At the PBEsol level, monoclinic AlGaB3N2P3 (Cm) (remark: doubtful: the cell and its end members may not have kept one structure) shows a mixing enthalpy with respect to Cm Al2B3N2P3 and Cm Ga2B3N2P3 of 32.52 meV atom⁻¹.